First-principles data

Within ωB97M-V//PBE0-D3(BJ), the gas-phase reaction Ti(N(CH3)2)4 → Ti(CH3NCH2)(N(CH3)2)2 + HN(CH3)2 (remark: this method missed its lab check on main-group barriers; the saddle lies below the separated products) is found to have an Eyring activation enthalpy at 298 K (single step) of 151.2 kJ mol⁻¹. the gas-phase reaction SiMe2Cl2 + H2O → SiMeCl2(OH) + CH4 was studied in r2SCAN-D4//PBE0-D3(BJ) (remark: not checked against measurements; the barrier from the reactants' complex may be much higher), where its enthalpy of activation at 298 K (one step, relative to separated reactants) equals 169.6 kJ mol⁻¹. the gas-phase reaction SiH2(CH3)2 → SiHCH3 + CH4 was studied in RPBE//PBE0-D3(BJ) (remark: the same calculation in ωB97M-V missed its lab check on main-group barriers), where its Eyring activation enthalpy at 298 K (single step) equals 274.1 kJ mol⁻¹. the gas-phase reaction Ti(NMe2)4 + H2S → Ti(NMe2)3(SH) + HNMe2 was studied in CCSD(T)//PBE0-D3(BJ) (remark: not checked against measurements; the barrier from the reactants' complex may be much higher), where its enthalpy of activation at 298 K (one step, relative to separated reactants) equals 0.8 kJ mol⁻¹. the exchange reaction TiBr$_{4}$(g) + SiH$_{2}$Cl$_{2}$(g) → TiBr$_{3}$Cl(g) + SiH$_{2}$BrCl(g) was studied in PBE0-D3(BJ)//ωB97X-D3(BJ) (remark: not checked against measurements), where its ΔH‡ (298 K, singlet path, vs. separated reactants) equals 92.4 kJ mol⁻¹. Within r2SCAN-D4//PBE0-D3(BJ), the gas-phase reaction AsH2(NCO) → AsH + HNCO (remark: not checked against measurements; the products need a change of spin) is found to have a one-step enthalpy of the transition state relative to the reactants at 298 K of 200.4 kJ mol⁻¹. the gas-phase reaction HfCl3(OEt) → HfCl3(OH) + C2H4 was studied in ωB97M-V//PBE0-D3(BJ) (remark: not checked against measurements), where its one-step enthalpy of the transition state relative to the reactants at 298 K equals 257.7 kJ mol⁻¹, its one-step Gibbs energy of the transition state relative to the reactants at 298 K and 1 bar equals 256 kJ mol⁻¹, its one-step Gibbs energy of the transition state relative to the reactants at 500 K and 1 bar equals 255 kJ mol⁻¹ and its one-step Gibbs energy of the transition state relative to the reactants at 700 K and 1 bar equals 253 kJ mol⁻¹. the gas-phase reaction Ti(vinyl)Cl3 → TiHCl3 + C2H2 was studied in ωB97M-V (remark: not checked against measurements; the saddle lies below the separated products), where its one-step enthalpy of the transition state relative to the reactants at 298 K equals 175.1 kJ mol⁻¹, its one-step Gibbs energy of the transition state relative to the reactants at 298 K and 1 bar equals 178 kJ mol⁻¹, its one-step Gibbs energy of the transition state relative to the reactants at 500 K and 1 bar equals 179 kJ mol⁻¹, its one-step Gibbs energy of the transition state relative to the reactants at 700 K and 1 bar equals 179 kJ mol⁻¹ and its ΔS^‡ for one step at 298 K, 1 bar equals -9 J/(mol K). the silyl-transfer reaction MoO$_{2}$Br$_{2}$ + SiHCl$_{3}$ → MoO$_{2}$(SiCl$_{3}$)Br + HBr in the gas phase was studied in PBE0-D3(BJ)//ωB97X-D3(BJ) (remark: not checked against measurements), where its ΔH‡ (298 K, singlet path, vs. separated reactants) equals 155.0 kJ mol⁻¹. Within PBE0-D3(BJ), the gas-phase reaction Cu(acac)2 + HF → CuF(acac) + Hacac (acac: acetylacetonato) (remark: not checked against measurements; the saddle lies below the separated products; the barrier from the reactants' complex may be much higher) is found to have an enthalpy of activation at 298 K (one step, relative to separated reactants) of 11.2 kJ mol⁻¹ and an activation entropy ΔS‡ at 298 K and 1 bar, elementary step, referenced to the isolated reactants of -134 J/(mol K). the gas-phase reaction Hf(CH3O)3Cp + cyclo[OSiH2OSiH2OSiH2] → Hf(OSiH2OSiH2OSiH2(cyclo[CHCHCHCHCH]))(CH3O)3 (second reactant: a molecular model of a siloxane ring of three Si; surface modeled: silica) was studied in PW6B95-D3(BJ)//ωB97X-D3(BJ) (remark: not checked against measurements), where its ΔH‡ (298 K, singlet path, vs. separated reactants) equals 121.0 kJ mol⁻¹. the gas-phase reaction RuF3 + SiH4 → RuHF2 + SiH3F was studied in CCSD(T)//PBE0-D3(BJ) (remark: not checked against measurements; the reactants first form a complex; oxidative addition wasn't searched), where its enthalpy of activation at 298 K (one step, relative to separated reactants) equals -40.3 kJ mol⁻¹. the gas-phase reaction Si(CH3)3(NHSi(CH3)3) + SiF(OH)(OSiH3)2 → Si(CH3)3(OSiF(OSiH3)2) + Si(CH3)3(NH2) (second reactant: a molecular model of a silanol beside a fluoride; surface modeled: silica) was studied in ωB97M-V//ωB97X-D3(BJ) (remark: not checked against measurements), where its ΔH‡ (298 K, singlet path, vs. separated reactants) equals 48.2 kJ mol⁻¹. the gas-phase reaction CoCp(CO)2 + Si(NH2)4 → Co(NHSi(NH2)3)(CO)2 + CpH (second reactant: a molecular model of an amino group; surface modeled: silicon nitride) was studied in PW6B95-D3(BJ)//ωB97X-D3(BJ) (remark: not checked against measurements; another of the model's groups binds in the highest saddle, which may lie too low), where its ΔH‡ (298 K, singlet path, vs. separated reactants) equals 134.6 kJ mol⁻¹. the gas-phase reaction cyclo[CH(SiH3)CHCHCHCH] → CpH + SiH2 was studied in r2SCAN-D4//PBE0-D3(BJ) (remark: the same calculation in ωB97M-V missed its lab check on main-group barriers; the saddle lies below the separated products), where its Eyring activation enthalpy at 298 K (single step) equals 261.7 kJ mol⁻¹. the gas-phase reaction GeCl4 + HF → GeFCl3 + HCl was studied in ωB97M(2)//PBE0-D3(BJ) (remark: not checked against measurements; the barrier from the reactants' complex may be much higher), where its enthalpy of activation at 298 K (one step, relative to separated reactants) equals 119.8 kJ mol⁻¹. the gas-phase reaction vtms → Si(CH2)(CH3)2 + C2H4 (vtms: vinyltrimethylsilane, SiC5H12) was studied in r2SCAN-D4//PBE0-D3(BJ) (remark: the same calculation in ωB97M-V missed its lab check on main-group barriers), where its Eyring activation enthalpy at 298 K (single step) equals 334.4 kJ mol⁻¹. Within ωB97M(2)//PBE0-D3(BJ), the gas-phase reaction BiH2(nPr) → BiH + C3H8 (remark: not checked against measurements; the products need a change of spin) is found to have a one-step enthalpy of the transition state relative to the reactants at 298 K of 148.1 kJ mol⁻¹. Within ωB97M-V//PBE0-D3(BJ), the gas-phase reaction HfH4 + NH3 → HfH3(NH2) + H2 (remark: not checked against measurements; the reactants first form a complex; the barrier from the reactants' complex may be much higher) is found to have an enthalpy of activation at 298 K (one step, relative to separated reactants) of -18.1 kJ mol⁻¹, a one-step Gibbs free energy barrier at 298 K and 1 bar relative to the separated reactants of 18 kJ mol⁻¹, a one-step Gibbs free energy barrier at 500 K and 1 bar relative to the separated reactants of 42 kJ mol⁻¹ and a one-step Gibbs free energy barrier at 700 K and 1 bar relative to the separated reactants of 65 kJ mol⁻¹. Within ωB97M(2)//PBE0-D3(BJ), the gas-phase reaction Al(NEt2)3 + NH3 → Al(NH2)(NEt2)2 + HNEt2 (remark: not checked against measurements; the saddle lies below the separated products; the reactants first form a complex; the barrier from the reactants' complex may be much higher) is found to have an enthalpy of activation at 298 K (one step, relative to separated reactants) of -27.0 kJ mol⁻¹. the gas-phase reaction GeCl3(OMe) → GeHCl3 + HCHO was studied in ωB97M-V//PBE0-D3(BJ) (remark: not checked against measurements), where its one-step enthalpy of the transition state relative to the reactants at 298 K equals 293.5 kJ mol⁻¹, its one-step Gibbs energy of the transition state relative to the reactants at 298 K and 1 bar equals 297 kJ mol⁻¹, its one-step Gibbs energy of the transition state relative to the reactants at 500 K and 1 bar equals 299 kJ mol⁻¹ and its one-step Gibbs energy of the transition state relative to the reactants at 700 K and 1 bar equals 301 kJ mol⁻¹. the gas-phase reaction TiCl4 + C6H5OH → Ti(OC6H5)Cl3 + HCl (second reactant: a molecular model of a phenolic hydroxyl; surface modeled: an oxidised carbon mask, or a resist) was studied in r2SCAN-D4//ωB97X-D3(BJ) (remark: not checked against measurements), where its ΔH‡ (298 K, singlet path, vs. separated reactants) equals 22.3 kJ mol⁻¹. Within PBE0-D3(BJ)//ωB97X-D3(BJ), the gas-phase addition MoO2Cl2 + H2 → Mo(OH)2Cl2 (remark: not checked against measurements) is found to have a ΔH‡ (298 K, singlet path, vs. separated reactants) of 190.9 kJ mol⁻¹. Within CCSD(T)//PBE0-D3(BJ), the gas-phase reaction RuCp(dmpd) + H2 → RuCpH + Hdmpd (dmpd: 2,4-dimethylpentadienyl) (remark: not checked against measurements; the saddle lies below the separated products; oxidative addition wasn't searched) is found to have an enthalpy of activation at 298 K (one step, relative to separated reactants) of 200.2 kJ mol⁻¹. Within r2SCAN+rVV10//PBE0-D3(BJ), the gas-phase reaction Ni(Me-amd)2 → Ni(Me-amd)(CH3) + CH3NCNCH3 (Me-amd: N,N'-dimethylacetamidinate) (remark: the same calculation in ωB97M-V missed its lab check on main-group barriers; the saddle lies below the separated products; a bond opens before this saddle, over an unknown barrier; the products need a change of spin) is found to have an Eyring activation enthalpy at 298 K (single step) of 190.0 kJ mol⁻¹. Within r2SCAN-D4//ωB97X-D3(BJ), the gas-phase abstraction Ir(EtCp)(cod) + H → Ir(cyclo[C(CHCH3)CHCHCHCH])(cod) + H2 (cod: 1,5-cyclooctadiene) (remark: the same calculation in ωB97M-V missed its lab check on activation energies) is found to have a 298 K activation enthalpy for the doublet channel measured from the separated-reactant asymptote of -16.1 kJ mol⁻¹. the gas-phase reaction PH2(tBu) + NH3 → PH2(NH2) + isobutane was studied in PBE0-D3(BJ) (remark: not checked against measurements; the barrier from the reactants' complex may be much higher), where its enthalpy of activation at 298 K (one step, relative to separated reactants) equals 267.2 kJ mol⁻¹ and its activation entropy ΔS‡ at 298 K and 1 bar, elementary step, referenced to the isolated reactants equals -145 J/(mol K). Within ωB97M-V//PBE0-D3(BJ), the gas-phase reaction GeMe3(tBu) → GeHMe3 + Me2C=CH2 (remark: not checked against measurements) is found to have a one-step enthalpy of the transition state relative to the reactants at 298 K of 400.3 kJ mol⁻¹, a one-step Gibbs energy of the transition state relative to the reactants at 298 K and 1 bar of 396 kJ mol⁻¹, a one-step Gibbs energy of the transition state relative to the reactants at 500 K and 1 bar of 394 kJ mol⁻¹ and a one-step Gibbs energy of the transition state relative to the reactants at 700 K and 1 bar of 393 kJ mol⁻¹. the gas-phase silylation RhH(CO)4 + SiH4 → Rh(SiH3)(CO)4 + H2 was studied in r2SCAN-D4//ωB97X-D3(BJ) (remark: not checked against measurements), where its ΔH‡ (298 K, singlet path, vs. separated reactants) equals 194.1 kJ mol⁻¹. Within ωB97M-V//PBE0-D3(BJ) in PySCF, the gas-phase reaction InH2F → InH + HF (remark: not checked against measurements) is found to have a one-step enthalpy of the transition state relative to the reactants at 298 K of 180.8 kJ mol⁻¹. Within RPBE//PBE0-D3(BJ), the gas-phase reaction Sc(Me-amd)3 → Sc(Me-amd)2(CH3) + CH3NCNCH3 (Me-amd: N,N'-dimethylacetamidinate) (remark: the same calculation in ωB97M-V missed its lab check on main-group barriers; a bond opens before this saddle, over an unknown barrier) is found to have an Eyring activation enthalpy at 298 K (single step) of 219.1 kJ mol⁻¹. Within CCSD(T)//ωB97X-D3(BJ), the gas-phase abstraction Ga(CH3)3 + Cl → Ga(CH2)(CH3)2 + HCl (remark: the same calculation in ωB97M-V missed its lab check on activation energies; the saddle lies below the separated products; its basis overbinds saddles with such heavy atoms, so the barrier is probably too low) is found to have a 298 K activation enthalpy for the doublet channel measured from the separated-reactant asymptote of -22.9 kJ mol⁻¹.